DFT results

Pd replacing Ta (Pd_Ta) in TaTiN2 [I41/amd, No. 141] (ordered alloy) was studied in RPBE on r2SCAN geometries (remark: not checked against measurements), where its solution energy (against bulk Pd and bulk Ta) equals 3.20 eV.
Within r²SCAN, Be on Nb's site in NbSi2 [P6222] (rich limits set by the pure elements or spontaneous vacancies, ignoring other compounds) (remark: not checked against measurements) is found to have a solution energy (Nb-rich, Be from bulk Be) of 3.97 eV and a solution energy (Si-rich, Be from bulk Be) of 2.37 eV.
Mn replacing Al (Mn_Al) in Al3Nb [I4/mmm, No. 139] (lowest-energy inequivalent site, rich limits bounded by the elemental phases or spontaneous vacancy formation, competing compounds not considered) was studied in r²SCAN (remark: not checked against measurements), where its solution energy (Nb-rich, Mn from bulk Mn) equals 0.09 eV and its solution energy (Al-rich, Mn from bulk Mn) equals 0.73 eV.
an Rh atom dissolved interstitially in amorphous HfAl2O5 (charge q = +2, EF − E_VBM = Eg/2, mean of the per-cell minimum-energy sites) was studied in DD-PBE0 on r2SCAN geometries (remark: not checked against measurements; a learned potential made the glass; the glass settled further in some cells), where its solution energy (against a free Rh atom) equals -2.35 eV.
Within rev-vdW-DF2 on r2SCAN+rVV10 geometries, one Ar atom in a-Zr2Al2O7 (guest in the most stable position of one cell, its centre 1.58 Å from the nearest atom of the empty glass, nearest guest–host pair Ar–O at 2.54 Å) (remark: not checked against measurements; a learned potential made the glass; bonds of the glass change) is found to have a solution energy (from the free gas, negative if bound) of 2.49 eV.
Zn replacing Ni (Zn_Ni) in Ni2Si [Pnma, No. 62] (lowest-energy inequivalent site) was studied in optB86b-vdW on r2SCAN geometries (remark: not checked against measurements), where its solution energy (against bulk Zn and bulk Ni) equals 1.26 eV.
Within optB86b-vdW on r2SCAN geometries, In replacing Mo (In_Mo) in MoSi2 [I4/mmm, No. 139] (remark: not checked against measurements; may not be converged with the cell's size) is found to have a solution energy (against bulk In and bulk Mo) of 5.21 eV.
Within DD-PBE0 on r2SCAN geometries, an Ru atom dissolved interstitially in amorphous Ge2As3Se5 (charge q = +4, EF − E_VBM = Eg/2, mean of the per-cell minimum-energy sites) (remark: not checked against measurements; a learned potential made the glass; charge or spin leaves the guest in some cells; the guest binds to a flaw of the glass in some cells) is found to have a solution energy (against a free Ru atom) of -2.73 eV.
Within r2SCAN+rVV10 on rescaled r2SCAN geometries, chlorine trapped by the silicon vacancy in Ni3Si [Pm-3m, No. 221] (Cl coordinated by 12 Ni, vacancy formation energy included, Cl from HCl releasing H2, removed Si referenced to elemental Si) (remark: not checked against measurements) is found to have a solution energy (without zero-point energy) of 5.41 eV and a solution energy (with zero-point energy from r2SCAN) of 5.39 eV.
Pd replacing Au (Pd_Au) in Al2Au [Fm-3m, No. 225] (Δμi ≤ 0 and vacancy E_f ≥ 0 as the only bounds on the rich limits, no limits from other compounds) was studied in r²SCAN (remark: not checked against measurements), where its solution energy (Au-rich, Pd from bulk Pd) equals -0.52 eV and its solution energy (Al-rich, Pd from bulk Pd) equals -1.97 eV.
Ge replacing Mo (Ge_Mo) in MoP [P-6m2, No. 187] was studied in PBEsol on r2SCAN geometries (remark: not checked against measurements), where its solution energy (against bulk Ge and bulk Mo) equals 3.97 eV.
Within RPBE on r2SCAN geometries, an Zr atom dissolved interstitially in amorphous Ru46W28N26 (initially placed in the largest voids and relaxed, averaged over sites) (remark: not checked against measurements; a learned potential made the glass) is found to have a solution energy (against bulk Zr) of -1.78 eV.
Within HSE06 on r2SCAN geometries, an Ag atom dissolved interstitially in amorphous La2O3 (q = 0, ensemble mean over amorphous models, lowest-energy site in each) (remark: not checked against measurements; a learned potential made the glass; the glass settled further in some cells) is found to have a solution energy (against a free Ag atom) of -0.68 eV.
Hf replacing Ti (Hf_Ti) in TiSi [Pnma, No. 62] (Δμi ≤ 0 and vacancy E_f ≥ 0 as the only bounds on the rich limits, no limits from other compounds) was studied in RPBE on r2SCAN geometries (remark: not checked against measurements), where its solution energy (Ti-rich, Hf from bulk Hf) equals 0.09 eV and its solution energy (Si-rich, Hf from bulk Hf) equals -1.39 eV.
an extra Ge atom in amorphous hydrogenated SiC (SiC:H) containing 42% H (charge q = +2, EF − E_VBM = Eg/2, mean of the per-cell minimum-energy sites) was studied in HSE06 on r2SCAN geometries (remark: not checked against measurements; the glass is a bond-switching model), where its solution energy (against a free Ge atom) equals 0.38 eV.
The N interstitial (N_i) in AlTa2C [P63/mmc, No. 194] (energetically preferred site, N with 3 Al and 2 Ta neighbors, NH3 as the N source, H2 released) was studied in r2SCAN+rVV10 on rescaled r2SCAN geometries (remark: not checked against measurements), where its solution energy (without zero-point energy) equals -0.74 eV and its solution energy (with zero-point energy from r2SCAN) equals -1.15 eV.
Ca replacing W (Ca_W) in W2N [I41/amd, No. 141] was studied in optB86b-vdW on r2SCAN geometries (remark: not checked against measurements; the host's order may not be its lowest), where its solution energy (against bulk Ca and bulk W) equals -0.71 eV.
Within PBEsol on r2SCAN geometries, an Ga atom dissolved interstitially in amorphous Ru50Zr50 (initially placed in the largest voids and relaxed, averaged over sites) (remark: not checked against measurements; a learned potential made the glass) is found to have a solution energy (against bulk Ga) of -0.68 eV and a solution energy at the easiest hop's saddle (against bulk Ga) of 0.46 eV.
Ga replacing W (Ga_W) in WC [P-6m2, No. 187] was studied in optB86b-vdW on r2SCAN geometries (remark: not checked against measurements), where its solution energy (against bulk Ga and bulk W) equals 4.79 eV.
Within optB86b-vdW on r2SCAN geometries, Al replacing Si (Al_Si) in RhSi [Pnma, No. 62] (Δμi ≤ 0 and vacancy E_f ≥ 0 as the only bounds on the rich limits, no limits from other compounds) (remark: not checked against measurements) is found to have a solution energy (Rh-rich, Al from bulk Al) of -1.44 eV and a solution energy (Si-rich, Al from bulk Al) of 0.13 eV.
A substitutional tin dopant in rhenium (Re) [P6_3/mmc] was studied in RPBE on r2SCAN geometries (remark: not checked against measurements), where its solution energy (against bulk Sn) equals 1.41 eV.
Within optB86b-vdW on r2SCAN geometries, Ga replacing Ir (Ga_Ir) in IrO2 [P42/mnm, No. 136] (Δμi ≤ 0 and vacancy E_f ≥ 0 as the only bounds on the rich limits, no limits from other compounds) (remark: not checked against measurements) is found to have a solution energy (Ir-rich, Ga from bulk Ga) of -2.62 eV and a solution energy (O-rich, Ga from bulk Ga) of -5.46 eV.
Ga replacing Si (Ga_Si) in Ti5Si3 [P63/mcm, No. 193] (Δμi ≤ 0 and vacancy E_f ≥ 0 as the only bounds on the rich limits, no limits from other compounds) was studied in PBEsol on r2SCAN geometries (remark: not checked against measurements), where its solution energy (Ti-rich, Ga from bulk Ga) equals -1.28 eV and its solution energy (Si-rich, Ga from bulk Ga) equals 0.96 eV.
Within HSE06 on r2SCAN geometries, an Ir atom dissolved interstitially in amorphous Si2N2O (q = 0, ensemble mean over amorphous models, lowest-energy site in each) (remark: not checked against measurements; a learned potential made the glass; the guest binds to a flaw of the glass in some cells) is found to have a solution energy (against a free Ir atom) of -4.21 eV.
Within PBEsol on r2SCAN geometries, an extra Ir atom in amorphous Hf2Si2O5N2 (charge -1, Fermi level at mid-gap, mean over cells' lowest sites) (remark: not checked against measurements; a learned potential made the glass) is found to have a solution energy (against bulk Ir) of 2.81 eV and a solution energy (against a free Ir atom) of -5.56 eV.
Within HSE06 on r2SCAN geometries, an extra Pd atom in hydrogenated amorphous silicon carbonitride (SiCN:H) with 39% H (charge +1, Fermi level at mid-gap, mean over cells' lowest sites) (remark: not checked against measurements; the glass is a bond-switching model) is found to have a solution energy (against a free Pd atom) of -0.81 eV.
One triplet O2 molecule in a-As2Se3 (guest in the most stable position of one cell, its centre 2.8 Å from the nearest atom of the empty glass, nearest guest–host pair O–As at 3.00 Å) was studied in r2SCAN+rVV10 (remark: not checked against measurements; a learned potential made the glass; the search can miss sites where the gas takes an electron or reacts), where its solution energy (from the free gas, negative if bound) equals -0.16 eV and its zero-point correction to the solution energy equals 0.02 eV.
Cd replacing Ti (Cd_Ti) in AlTiN2 [I41/amd, No. 141] (ordered alloy) was studied in optB86b-vdW on r2SCAN geometries (remark: not checked against measurements), where its solution energy (against bulk Cd and bulk Ti) equals 5.78 eV.
Within r²SCAN, the Zn interstitial (Zn_i) in Ti2CN [I41/amd, No. 141] (ordered alloy) (remark: not checked against measurements) is found to have a solution energy (against bulk Zn) of 8.02 eV.
Within r²SCAN, Ag on Si's site in TiSi2 [Cmcm] (the lowest of the inequivalent sites) (remark: not checked against measurements) is found to have a solution energy (against bulk Ag and bulk Si) of 0.85 eV.
Within r2SCAN+rVV10 on rescaled r2SCAN geometries, the O interstitial (O_i) in Al2Pt [Fm-3m, No. 225] (lowest-energy site, O referenced to gas-phase O2) (remark: not checked against measurements; the lowest interstitial has a host atom off its site, which may take a high barrier to reach; in the undisturbed crystal it would dissolve less, bind to vacancies more strongly and perhaps move faster) is found to have a solution energy (without zero-point energy) of -2.45 eV and a solution energy (with zero-point energy from r2SCAN) of -2.43 eV.
Within r2SCAN+rVV10 on r2SCAN geometries, an Ni atom dissolved interstitially in amorphous MgSiO3 (charge q = -1, EF − E_VBM = Eg/2, mean of the per-cell minimum-energy sites) (remark: not checked against measurements; a learned potential made the glass) is found to have a solution energy (against bulk Ni) of 3.35 eV and a solution energy (against a free Ni atom) of -1.49 eV.